First-principles data

## 4H-SiC (space group P63mc), Cl on C's site next to P on C's site, in its lowest form at each charge
HSE06 results
remark: not checked against measurements
transition level above the valence band top at a hydrostatic volume change of -1.5% (0/-1): 3.071 eV
transition level above the valence band top at a hydrostatic volume change of +1.5% (0/-1): 3.024 eV
transition level above the valence band top at +2% biaxial strain in the (001) plane (0/-1): 2.881 eV
transition level above the valence band top at -1% strain under uniaxial stress along [100] in the most favourable orientation (0/-1): 3.002 eV
transition level above the valence band top at +1% strain under uniaxial stress along [100] in the most favourable orientation (0/-1): 3.004 eV

## Si2Cl6* splitting into 2 SiCl3* on Si-terminated NbSi2(10-12) precovered with 5.2 Br per nm², supercell area of 1.53 nm²
r2SCAN+rVV10//rev-vdW-DF2 results
remark: the same calculation in rev-vdW-DF2 missed its lab check on clean surfaces' barriers; the barrier may be too low, as DFT didn't follow the whole path
energy of the transition state relative to the gas-phase reactant: 1.03 eV

## V_O + NH complex near the a-HfO2/a-InGaZn4O7 interface, d_int = 0.6 Å (in a-InGaZn4O7, from interface #1)
r²SCAN results
remark: one site in one model; one charge is only metastable; the glass itself may hold the carrier; the passivant doesn't stay bonded at the defect; includes a wider rearrangement of the stack; the same calculation in HSE06 missed its lab check
transition level above valence band of amorphous InGaZn4O7 (+4/+3): 1.41 eV

## amorphous HfO2/amorphous InGaZnO4 heterostructure, O atom (bonded to 1 Ga at 1.79 Å, 1 Zn at 1.95 Å and 1 In at 2.23 Å; 2.7 Å from the defect's centre; 5.0 Å into the amorphous InGaZnO4 from the interface) at an O vacancy (charge +2; 6.3 Å into the amorphous InGaZnO4 from the interface) in a stack
PBEsol ΔSCF on HSE06 geometries results
remark: atoms' shifts narrowly missed their lab check; one small model of the interface; includes a wider rearrangement of the stack; atoms move off their sites
core-level O 1s binding-energy shift (relative to the mean line inside the amorphous InGaZnO4 without the defect): 0.03 eV
initial-state part of the O 1s shift (relative to the mean line inside the amorphous InGaZnO4 without the defect): 0.00 eV
final-state (screening) part of the O 1s shift (relative to the mean line inside the amorphous InGaZnO4 without the defect): 0.03 eV

## Mo(110)-(2×1) with 0.5 ML of O in threefold hollow sites, surface Mo atom (bonded to 2 O and 10 Mo, and to N of the adsorbate; 1.0 Å below the adsorbate-free surface's top heavy atom) beside intact adsorbed Ti(NMe2)4, surface coverage 0.89 nm⁻²
RPBE ΔSCF on r2SCAN+rVV10 geometries results
remark: its lab check passed, but had no case like this; at best metastable, as a reacted form is lower
core-level Mo 3d5/2 binding energy (from the Fermi level, calibrated to one measured line): 228.31 eV
core-level Mo 3d5/2 binding-energy shift (relative to the substrate's own line): 0.41 eV

## clean Pt(111), surface Pt atom (bonded to H and 9 Pt, and to C of the adsorbate; 0.2 Å above the adsorbate-free surface's top heavy atom) beside reacted dicobalt hexacarbonyl tert-butylacetylene (split into C12H9Co2O6 (on Pt) and H (on Pt)), surface coverage 0.94 nm⁻²
r2SCAN on r2SCAN+rVV10 geometries results
remark: other products may be lower
Bader charge of Pt (ground state): 0.09 e
Bader charge of Pt (with the core hole, counting its charge): 0.15 e

## a-SiO2, 1.4 free OH per square nanometre, reaction Si(dmae)2* + Hdmae(g) → Si(dmae)3* + H* (on O) (dmae = 2-dimethylaminoethoxide) at a top Si atom (originally bonded to 4 O), 1.45 nm² supercell
HSE06-D3(BJ)//r2SCAN+rVV10 results
remark: not checked against measurements; a state is an ion pair, not a neutral adsorbed molecule; a state may be metastable; another Si also takes a fifth neighbour, which the equation doesn't show; crowded by its periodic images; one patch of a glass that a learned potential made; the site is in a strained three-membered ring; the surface is metastable, as it has a lower form
reaction energy of the ligand's uptake: -0.97 eV

## amorphous Si3N4 with NH2 and NH (rearranged configuration), one impact of a neutral 50 eV Ar atom, along the normal, straight-in line passing 1.32 Å from N (z = −3.1 Å) and 1.86 Å from N (z = −2.8 Å), z from the top, slab at 0 K, depth convention positive below the host's highest atom
r2SCAN molecular dynamics results
remark: one trajectory, not a mean; a learned potential made the glass
gain in potential energy (at 25.9 fs): 25.78 eV
gain in potential energy (at 32.7 fs): 23.63 eV
gain in potential energy (at 60.8 fs): 29.47 eV
gain in potential energy (at 107.5 fs): 28.72 eV
gain in potential energy (at 176.9 fs): 24.71 eV
gain in potential energy (at 219.8 fs): 21.79 eV

## CuCl adsorbed on Al/Cu-terminated θ-CuAl2(101)
optB88-vdW//rev-vdW-DF2 results
remark: the same calculation in rev-vdW-DF2 missed its lab check on binding energies
harmonic free energy of adsorption at 10 Pa (200 °C): -2.25 eV
harmonic free energy of adsorption at 10 Pa (300 °C): -2.01 eV
harmonic free energy of adsorption at 10 Pa (400 °C): -1.78 eV

## polar orthorhombic (Pca21) ZrO2 with Mg on 6.25% of the cation sites and W on 6.25% of the cation sites, stress-free, one quasi-random Zr28Mg2W2O64 cell, single domain, axis 1 the long one and 3 along the polarization as counted from fluorite
r2SCAN+rVV10 results
remark: not checked against measurements
elastic constant C11: 328 GPa
elastic constant C22: 366 GPa
elastic constant C33: 360 GPa
elastic constant C23: 117 GPa
elastic constant C13: 91 GPa
elastic constant C12: 125 GPa

## (0001)-oriented α-Al2O3 with a hydroxylated surface (15.3 bridging OH sites/nm²), band of the bend of OH bonded to two Al (mixed with the bend of OH bonded to two Al and Ru; the lower in wavenumber of 2 such; one mode per cell) at the reacting site after the step O-H* + RuCp2 → O-Ru(C5H5)* + CpH, 1.4 nm² surface cell
r2SCAN+rVV10 results
remark: such values missed their lab check in r2SCAN+rVV10; the product may have lower forms; less sure, as it couples to atoms that were held
harmonic wavenumber: 592 cm-1

## InGaZnO4 (amorphous, low density, 4.75 g/cm³), In atom (neighbours O at 2.06, 2.06, 2.10, 2.16 and 2.35 Å; nearest metal Ga at 3.17 Å; 6.18 Å from the defect) at an O vacancy (charge +1; the missing O was bonded to 1 In, 1 Ga and 2 Zn; nearest metals Ga at 2.0 Å, In at 2.1 Å, Zn at 2.7 Å, Zn at 2.8 Å and In at 3.3 Å)
HSE06 on r2SCAN geometries results
remark: not checked against measurements; a learned potential made the glass; this method's Ga and In couplings were 30 to 70% too small in two measured radicals; the isotropic part lacks core polarization; this form is never the stable one in HSE06
isotropic ¹¹⁵In hyperfine coupling: 73.6 MHz
principal ¹¹⁵In hyperfine value (smallest in size): 71.2 MHz
principal ¹¹⁵In hyperfine value (middle in size): 71.4 MHz
principal ¹¹⁵In hyperfine value (largest in size): 78.2 MHz

## monoclinic gallium sesquioxide, zinc substitutional on gallium complexed with a fluorine substitutional on oxygen, lowest-energy structure taken separately for each charge
DD-r2SCAN results
remark: not checked against measurements
transition level above valence band (+1/0): 1.24 eV
pressure coefficient of the transition level's height above the valence band (+1/0): -11 meV/GPa
pressure coefficient of the transition level's depth below the conduction band (+1/0): 56 meV/GPa

## aqueous cleavage of the Si-O bond of Si(OH)3-OAs(OH)2 (a cluster model of arsenic-doped oxide) by OH⁻ with N(CH3)4⁺, 3 additional explicit water molecules, 1 M preassociated etchant, associative pathway
PBE0-D3(BJ)/SMD//B3LYP-D4 results
remark: this method missed its lab check
Gibbs energy barrier at 25 °C (largest rise from the reactants or any minimum reached first): 47.7 kJ/mol
log10 of the Eyring rate per bond in s⁻¹ (25 °C, 1 mol/L of preassociated etchant): 4.4

## amorphous multicomponent oxide with In, Ga and Zn cations in a mole ratio of 2:3:1, O atom (neighbours Ga at 1.85 Å (which has 4 O), Ga at 1.91 Å (4 O), In at 2.29 Å (5 O); 1.82 Å from the defect) at an O vacancy (charge +2; the missing O was bonded to 1 In, 2 Ga and 1 Zn; nearest metals Ga at 1.9 Å, Ga at 2.2 Å, Zn at 2.3 Å, In at 2.7 Å and Ga at 3.0 Å), spectral broadening 1 eV, measured ZnO peak used as the energy calibration standard
r2SCAN with half a core hole results
remark: such values missed their lab check; a learned potential made the glass
peak energy of the O K-edge absorption (5th of 5 peaks): 546.3 eV

## Ta(110) slab, initially bare, with O surface coverage of 1.1 atoms per square nanometre, reaction H2O(g) → O(surface) + H2(g), 0.92 nm² supercell
RPBE//r2SCAN+rVV10 results
remark: r2SCAN+rVV10 missed its lab check
mean reaction energy (from zero up to this coverage): -2.20 eV